First-principles data

[binary-encounter-Bethe (BEB) theory on G0W0 levels//ωB97X-D3(BJ)] gaseous TiOI2, name: diiodooxotitanium (remark: not checked against measurements): electron-impact ionization rate coefficient (Maxwellian electrons, kT = 2 eV) = 6.6e-16 m³/s, electron-impact ionization rate coefficient (Maxwellian electrons, kT = 3 eV) = 5.1e-15 m³/s, electron-impact ionization rate coefficient (Maxwellian electrons, kT = 5 eV) = 3e-14 m³/s, electron-impact ionization rate coefficient (Maxwellian electrons, kT = 10 eV) = 1.3e-13 m³/s
[binary-encounter-Bethe (BEB) theory on G0W0 levels//ωB97X-D3(BJ)] gaseous GaMe2(NSi2H6), name: (disilylamido)dimethylgallium (remark: not checked against measurements): electron-impact ionization rate coefficient (Maxwellian electrons, kT = 2 eV) = 4.6e-16 m³/s, electron-impact ionization rate coefficient (Maxwellian electrons, kT = 3 eV) = 4.1e-15 m³/s, electron-impact ionization rate coefficient (Maxwellian electrons, kT = 5 eV) = 2.8e-14 m³/s, electron-impact ionization rate coefficient (Maxwellian electrons, kT = 10 eV) = 1.5e-13 m³/s
[binary-encounter-Bethe (BEB) theory on G0W0 levels//ωB97X-D3(BJ)] gaseous Sn(OEt)4, name: tetraethoxotin (remark: not checked against measurements): electron-impact ionization rate coefficient (Maxwellian electrons, kT = 2 eV) = 5.7e-16 m³/s, electron-impact ionization rate coefficient (Maxwellian electrons, kT = 3 eV) = 5.3e-15 m³/s, electron-impact ionization rate coefficient (Maxwellian electrons, kT = 5 eV) = 3.9e-14 m³/s, electron-impact ionization rate coefficient (Maxwellian electrons, kT = 10 eV) = 2.2e-13 m³/s
[binary-encounter-Bethe (BEB) theory on G0W0 levels//ωB97X-D3(BJ)] gaseous RhF3, name: rhodium trifluoride (remark: not checked against measurements): electron-impact ionization rate coefficient (Maxwellian electrons, kT = 2 eV) = 5.9e-17 m³/s, electron-impact ionization rate coefficient (Maxwellian electrons, kT = 3 eV) = 7.2e-16 m³/s, electron-impact ionization rate coefficient (Maxwellian electrons, kT = 5 eV) = 6.4e-15 m³/s, electron-impact ionization rate coefficient (Maxwellian electrons, kT = 10 eV) = 4.3e-14 m³/s